Computed values

| compound | space group | method | result |
|---|---|---|---|
| Mn15Ga3Sb2 | I4/mmm | DFT-PBE | ρ 8.01 g/cm^3; formation energy ΔEcp relative to the most competing phases 40 meV per atom; atomization energy per atom 3.60 eV per atom; DOS(EF) 0.81 per eV per atom |
| Sr2Ir3Ga | R-3m | DFT-r2SCAN | E_f -0.4 eV per atom |
| FeF3 | #204 | PBE+U | net spin moment 0.0 μB per atom |
| BeMnAl2O6 | Pmn21 | r²SCAN+U | ρ 4.13 g/cm^3; formation energy ΔEcp relative to the most competing phases 26 meV per atom |
| ordered Ba0.5Sr0.5Te | #225 | DFT-PBE | ρ 5.52 g/cm^3; formation energy ΔEcp relative to the most competing phases 207 meV per atom; atomization energy per atom 3.66 eV per atom |
| Co3Ce2Si | #166 | DFT-PBE | E_f -0.5 eV per atom |
| V2NiBr6 | #58 | r²SCAN+rVV10 | site magnetic moment (max.) 2.47 μ_B; saturation magnetisation μ_0M_s 0.22 T; magnetic energy difference ΔE = E_other − EFM (lowest-energy other order) -65.3 meV per magnetic atom |
| AlTl2KF6 | #225 | DFT-HSE06 | theoretical energy gap 5.9 eV |